First-principles data

Task: estimate the DFT-PBEsol result for PdAu4Ag3 [I4/mmm].
Answer: computed energy gap 0.0 eV

Task: estimate the r2SCAN+D3(BJ) result for trigonal MoWNbS6 [P3m1].
Answer: DOS near EF (about ±0.2 eV) 0.290 states/eV per atom

Q: What does hybrid DFT (HSE06) give for monoclinic FeHfScGe2 [C2/m]?
A: The formation energy per atom is -0.4 eV atom⁻¹.

Q: What does rMS-RPBEl give for Ba2BiPO6 [Fm-3m]?
A: The V/N is 14 Å^3/atom.

Q: What does CAM-B3LYP give for trigonal Be5Hg3S7Se [P3m1] (+2.4% equibiaxial strain in (10-10))?
A: The computed energy gap is 3.8 eV.

Q: What does PET-MAD-S 1.6 (machine-learned potential) give for triclinic Ga3Nb2 [P-1]?
A: The lowest optical phonon frequency at Γ (imaginary shown as negative) is 37.77 cm⁻¹.

Q: What does PET-OMat-S (machine-learned potential) give for PdAg3Au3In5 [P3m1]?
A: The formation energy per atom is -0.1 eV atom⁻¹.

Task: estimate the HSE06+D3 result for Sn2O3H2 [R-3] (remark: doubtful: two programs disagree under rev-vdW-DF2).
Answer: computed energy gap 3.9 eV

Task: estimate the hybrid DFT (HSE06) result for Ni8Al [I4/mmm].
Answer: DOS near EF (about ±0.2 eV) 0.251 states/eV per atom, electron spin polarization in an energy window around EF -16.57 % and largest atomic spin magnetic moment 0.820 μB

Q: What does DFT-PBEsol give for thortveitite-type indium disilicate?
A: The εs is 9.

Q: What does MACE-MPA-0 (machine-learned potential) give for In2GaP2As [I4mm] (remark: without LO-TO splitting)?
A: The highest optical phonon frequency at Γ is 229 cm⁻¹.

Task: estimate the DFT-PBEsol result for Au2LiSb [P4/mmm].
Answer: computed energy gap 0.0 eV

Task: estimate the WC result for monoclinic Na3Rb2Br5 [C2/m] (remark: doubtful: it includes the strain energy of another functional's geometry).
Answer: formation energy per atom -1.9 eV atom⁻¹

Task: estimate the hybrid DFT (HSE06) result for tetragonal Ni2Zr2GeSb [I-42d] (remark: doubtful: it includes the strain energy of another functional's geometry).
Answer: formation energy per atom -0.8 eV atom⁻¹

Task: estimate the DFT (r2SCAN) result for tetragonal Ir2Nb5Ta [P-4m2].
Answer: DOS near EF (about ±0.2 eV) 0.527 states/eV per atom

Q: What does PBEsol+U+SOC give for tetragonal SnY4SiS2 [I-4m2]?
A: The DOS near EF (about ±0.2 eV) is 0.252 states/eV per atom.